First-principles data

* Hf₂TiRuN₄ [P2/m, No. 10]: r²SCAN Ru-site bond length averaged over the 6 nearest neighbours 2.218 Å